First-principles data

CoPdO2 (space group P63/mmc) by r2SCAN+U -> volume 10.3 Å³ per atom